1. amorphous InGaZnO4 of low density (5.24 g/cm³), O atom (bonded to 2 In and 1 Ga; 2.95 Å from the defect) at an O vacancy holding two H (charge +2; as one H on metal and a hydroxyl; the missing O was bonded to 2 In and 2 Zn; nearest metals In at 2.0 Å, In at 2.2 Å, Zn at 2.2 Å, Zn at 2.3 Å and Ga at 3.4 Å): DFT-r2SCAN (remark: such values missed their lab check; a learned potential made the glass) ¹⁷O quadrupolar coupling constant C_Q 5.24 MHz, η$_{Q}$ 0.41